First-principles data

| formula | symmetry | system | theory | remark | Arrhenius activation energy at 300 °C of the net-transport (not tracer) diffusivity of Ni (along c) [eV] | log10 of the net-transport (not tracer) diffusivity of Ni in cm²/s at 100 °C (along c) | log10 of the net-transport (not tracer) diffusivity of Ni in cm²/s at 300 °C (along c) | log10 of the net-transport (not tracer) diffusivity of Ni in cm²/s at 400 °C (along c) |
|---|---|---|---|---|---|---|---|---|
| Ni2Al3 | P-3m1 | 0.2 at.% excess Al | RPBE + transition-state theory with r²SCAN vibrations | the same calculation in r2SCAN missed its lab check on diffusion in compounds; leaves out a mechanism that could be faster; a lower path may exist | 2.72 | -38.9 | -26.2 | -22.6 |